First-principles data

| compound | space group | theory | result |
|---|---|---|---|
| Mn3Ge2Sb | Cmcm, orthorhombic | r2SCAN | volume 17.9 Å³/atom |
| CsCr3TeO8 | C2/m | r2SCAN+U | largest atomic moment 2.41 μB; magnetisation 0.00 T; lead of parallel spins over the best other order -6 meV per magnetic atom |
| rubidium niobium technetium telluride Rb2Nb3Tc3Te6 | Pm, monoclinic | HSE06 | calculated band gap 0.32 eV |
| TlLaSe2 | Amm2 | HSEsol | volume 26.2 Å³/atom |
| ordered In0.5Ga0.5S | P2/m, monoclinic | r2SCAN | net magnetic moment 0.00 μB/atom |
| Li2CuN | P6/mmm | r2SCAN+rVV10 | volume 10.6 Å³/atom |
| scandium rhodium nitride Sc3RhN | P4/nmm, tetragonal | r2SCAN | largest atomic moment 0.19 μB; magnetisation 0.00 T; size of the spin polarisation at Fermi level 0.0 %; lead of parallel spins over the best other order -10 meV per magnetic atom |
| Y-Ta-Co-Sn compound YTaCo4Sn2 | I41/amd, tetragonal | r2SCAN | density 9.97 g/cm³; energy above competing phases 68 meV/atom; cohesive energy 4.93 eV/atom; states at Fermi level 0.13 per eV per atom |